| formula | symmetry | case | method | substitution energy [eV] |
|---|---|---|---|---|
| Ti2ZnN | P63/mmc | Nb substituting for Ti, 1 in 16 | optPBE-vdW | 0.9 |